orthorhombic La-Zr compound LaZr3 in No. 25
functional: PBEsol
remark: without LO-TO splitting
highest Γ-point phonon frequency: 154 cm⁻¹